Computed values

r²SCAN predicts that Pd<sub>4</sub>HfScSi<sub>2</sub> [#38] has an average QTAIM charge of Sc of 1.65 e, an average QTAIM charge of Hf of 1.78 e, an average QTAIM charge of Pd of -0.93 e and an average QTAIM charge of Si of 0.15 e.
r2SCAN+U gives PuZn<sub>3</sub>Cs<sub>2</sub>F<sub>12</sub> [#12] an average QTAIM charge of Cs of 0.94 e, an average QTAIM charge of Zn of 1.52 e, an average QTAIM charge of Pu of 2.75 e and an average QTAIM charge of F of -0.77 e.